Within LAK on r2SCAN geometries, a Ga atom (neighbours O at 1.85, 1.87, 1.88 and 1.88 Å; nearest metal Ga at 2.81 Å; 3.2 Å from the defect) at an O vacancy holding one H (charge 0; as H on metal; the missing O was bonded to 3 Ga; nearest metals Ga at 1.9 Å, Ga at 2.2 Å, Ga at 2.3 Å, Ga at 3.0 Å and Ga at 3.5 Å) in amorphous Ga2O3 (remark: a learned potential made the glass; this form is never the stable one in HSE06) is found to have a net s spin on the atom (in its PAW sphere) of 0.001 electrons, a net p spin on the atom (in its PAW sphere) of 0.004 electrons and a net d spin on the atom (in its PAW sphere) of 0.001 electrons.

Within r2SCAN+rVV10, a top Sn atom (originally bonded to 6 F) carrying 3 CH3COO (the surface has 3 F fewer) on SnF4 surface with (001) orientation (cell area 1.65 nm²) is found to have a Bader charge of the Sn atom of 2.71 e, a total Bader charge of the ligands of -1.69 e, an outward displacement of the Sn atom of 1.87 Å, a length of the Sn atom's shortest bond to the surface of 2.14 Å and a number of the Sn atom's remaining bonds to the surface of 2.

Within r2SCAN+rVV10, a free-standing (111) film of 6 cation layers cut from brookite (Pbca) TiO2 (indexed on a 9.2 × 5.4 × 5.1 Å cell, bare) (remark: not checked against measurements) is found to have a mean cation Bader charge in cation layer 1 (counted from the surface, mean of both faces) of 2.29 e, a mean cation Bader charge in cation layer 2 (counted from the surface, mean of both faces) of 2.34 e and a mean cation Bader charge in cation layer 3 (counted from the surface, mean of both faces) of 2.35 e.

an N vacancy near the interface of SiO2 on polar Al0.25Ga0.75N surfaces (0.7 Å into the Al0.25Ga0.75N from interface 2, the N face, (000-1), of Al0.25Ga0.75N against SiO2, at a site bonded to 1 Al + 2 Ga + 1 Si) was studied in hybrid DFT (HSE06) (remark: one site in one model; a metastable level; the defect moves or rebonds away from this site; includes a wider rearrangement of the stack; its rebonding leaves an atom further out short of a bond; this method missed its lab check; includes rebonding), where its mass-weighted displacement ΔQ between the charge states (+2/+1) equals 12.3 amu^½ Å.

An O atom (bonded to 3 In and 1 Zn at 1.99 to 2.49 Å) in amorphous In-Ga-Zn oxide (In:Ga:Zn = 10:1:1) (defect-free, quenched sample 7) was studied in DFT (r2SCAN) (remark: such values missed their lab check; a learned potential made the glass), where its quadrupole coupling C_Q of ¹⁷O equals 3.80 MHz and its field-gradient asymmetry η equals 0.41.

Nb segregated at the Σ3 (112)[1-10] symmetric tilt grain boundary in fcc Cu (Γ = 1/0.63 atoms/nm²) was studied in DFT (r2SCAN) (remark: only its sign was checked against measurements), where its Rice-Wang change in the work of separation per solute atom (negative if embrittling) (solute at its most stable site on either fracture surface) equals 0.24 eV and its change in the work of separation per area (solute at its most stable site on either fracture surface) equals 0.06 J/m².

the vapor-phase ligand metathesis of Ga(CH3)3 with BBr3 giving Ga(CH3)2Br and BBr2CH3 was studied in transition-state theory with Eckart tunneling on PBE0-D3(BJ)//ωB97X-D3(BJ) (remark: not checked against measurements), where its log10 of the rate constant in cm³ molecule⁻¹ s⁻¹ (100 °C, high-pressure limit) equals -17.7, its log10 of the rate constant in cm³ molecule⁻¹ s⁻¹ (200 °C, high-pressure limit) equals -17.1, its log10 of the rate constant in cm³ molecule⁻¹ s⁻¹ (300 °C, high-pressure limit) equals -16.7 and its log10 of the rate constant in cm³ molecule⁻¹ s⁻¹ (400 °C, high-pressure limit) equals -16.3.

the reaction Hf(CH3O)(MeCp)2(CH3)(g) + 2 SiH4(g) → HfSi2(s) + cyclo[C(CH2)CHCHCHCH](g) + 7/2 C2H2(g) + CO(g) + 15/2 H2(g) was studied in RPBE//rev-vdW-DF2 (remark: this method missed its lab check, putting depositions too far uphill), where its electronic reaction energy equals 11.76 eV, its reaction free energy with each gas at 1 bar (200 °C) equals 4.05 eV, its reaction free energy with each gas at 1 bar (300 °C) equals 2.70 eV and its reaction free energy with each gas at 1 bar (400 °C) equals 1.34 eV.

A Sn_Zn center in zinc-blende ZnS (charge +2, atom: S with 1 Sn at 2.42 Å and 3 Zn at 2.44 Å, 2.4 Å from the defect) was studied in r2SCAN ΔSCF (remark: such values missed their lab check, which had only other elements), where its core-level S 2p binding-energy shift (relative to the perfect crystal) equals 1.43 eV, its initial-state part of the S 2p shift (relative to the perfect crystal) equals 1.61 eV and its final-state (screening) part of the S 2p shift (relative to the perfect crystal) equals -0.18 eV.

Within r2SCAN ΔSCF on HSE06 geometries, an N atom (bonded to 4 Ga at 1.95 to 1.97 Å; 3.2 Å from the defect's centre; 3.5 Å into the GaN from the interface) at an N vacancy (charge 0; spin moment 1 μB; 4.4 Å into the GaN from the interface) in a stack of (1-100) GaN capped with SiO2 (remark: atoms' shifts narrowly missed their lab check; one small model of the interface; the mean of any spin-split line) is found to have a core-level N 1s binding-energy shift (relative to the same atom without the defect) of -0.19 eV.

The Se_As-N_As complex in zinc-blende GaAs (F-43m, cubic) (charge +1, atom: Ga with 1 N at 2.03 Å, 2 As at 2.48 Å and 1 Se at 2.65 Å, 2.0 Å from the defect) was studied in DFT (r2SCAN), where its Bader charge of Ga (ground state) equals 0.92 e and its change in the Bader charge of Ga (from the perfect crystal) equals 0.25 e.

Within harmonic transition-state theory on rev-vdW-DF2, the reaction MoCp(CO)2(NO)* → MoCp(CO)2* + NO* on Mo(110) precovered with 11.4 O per nm² (1.75 nm² cell) (remark: this method missed its lab check on clean surfaces' barriers; the layer rearranges into a higher form than its reference, and a lower one may exist; the layer has a lower arrangement that the search missed; may be too fast, as any rise to the separated fragments isn't counted) is found to have a log10 of the forward rate constant in s⁻¹ (200 °C) of 3.9, a log10 of the forward rate constant in s⁻¹ (300 °C) of 5.6 and a log10 of the forward rate constant in s⁻¹ (400 °C) of 6.8.

A Zn atom (with a share of the trapped electrons; neighbours O at 1.96, 2.06 and 2.15 Å; nearest metal Ga at 2.43 Å; 6.21 Å from the defect) at interstitial H (charge -1; as a hydroxyl; nearest metals Ga at 2.3 Å, Zn at 2.4 Å, Zn at 2.6 Å, Zn at 2.7 Å and Zn at 3.0 Å) in amorphous Ga-Zn-O with Ga:Zn = 1:2 was studied in LAK on r2SCAN geometries (remark: such values missed their lab check; a learned potential made the glass; metals trap two of the electrons, and in HSE06 such forms are almost never as stable as charge +1; includes a lasting rearrangement of the glass), where its quadrupole coupling C_Q of ⁶⁷Zn equals 26.5 MHz and its field-gradient asymmetry η equals 0.51.

A Zn atom (bonded to 4 O; 3.56 Å from the defect) at interstitial H (charge +1; as a hydroxyl; nearest metals Zn at 2.3 Å, Zn at 2.4 Å, Zn at 2.4 Å, Ga at 2.6 Å and Zn at 3.1 Å) in amorphous Ga-Zn oxide (Ga:Zn = 1:5) was studied in HSE06 on r2SCAN geometries (remark: such values missed their lab check; a learned potential made the glass; includes a lasting rearrangement of the glass), where its quadrupole coupling C_Q of ⁶⁷Zn equals 23.8 MHz.

Within TASK on r2SCAN+rVV10 geometries, a parallel-plate capacitor of wurtzite-type AlN(0001) with both Pt(111) plates grounded (8 cation planes thick, fcc Pt strained to fit the film, abrupt single-domain model, with 1/3 H added for each outermost cation at its top interface, polarized toward the top interface) (remark: not checked against measurements; an electrode reconstructed; an electrode reconstructed in the reference capacitor) is found to have a shift of the top interface's electron barrier from the stoichiometric interface's of -0.11 eV.

Within r2SCAN+rVV10//rev-vdW-DF2, atomic H adsorbed on Si-terminated CoSi2(111) precovered with 6.1 H per nm² (A = 1.49 nm²) (remark: the same calculation in rev-vdW-DF2 missed its lab check on clean surfaces) is found to have a formation energy (against H2(g)) of -0.32 eV.